1. Ga–As bond cleavage in Ga(OH)2(H2O)-AsH2 (a cluster model of GaAs) by H3PO4 in aqueous solution, plus 2 explicit H2O, etchant conc. 1 M, route beginning with attachment of the incoming group to the metal: LC-ωPBE-D3(BJ)/SMD//B3LYP-D4 (remark: this method missed its lab check; includes the metal's uptake of water; the metal may hold too few waters) Gibbs free energy of the reactant complex relative to the separated reactants at 25 °C -24.2 kJ/mol, Gibbs free energy of the first transition state (Ga-O bond formation) relative to the separated reactants at 25 °C 15.1 kJ/mol, Gibbs free energy of the first intermediate (bond intact, new non-water ligand on the metal) relative to the separated reactants at 25 °C -33.5 kJ/mol, G(TS2, 2 H transfers) − G(separated reactants) at 25 °C 16.6 kJ/mol, ΔG of the second intermediate vs. separated reactants (bond intact, new ligand other than H2O on the metal, 25 °C) -27.5 kJ/mol, G_rel of the product complex (25 °C, reference: infinitely separated reactants) -20.4 kJ/mol
2. Si–O bond cleavage in Si(OSiH3)2Cl-OSiH3 (a cluster model of SiO2) by H3PO4 in aqueous solution, associative attack at 1 molar etchant, with 3 more water molecules included explicitly: r²SCAN-D4/SMD//B3LYP-D4 (remark: this method missed its lab check) Gibbs free energy of the reactant complex relative to the separated reactants at 25 °C 33.4 kJ/mol, Gibbs free energy of the first transition state (Si-O bond formation) relative to the separated reactants at 25 °C 53.3 kJ/mol, Gibbs free energy change for forming the intermediate adduct from the separated reactants at 25 °C 42.0 kJ/mol, ΔG_TS2 (Si-O breaking + H transfer, T = 25 °C, relative to the free reactants) 68.9 kJ/mol, G_rel of the product complex (25 °C, reference: infinitely separated reactants) 39.1 kJ/mol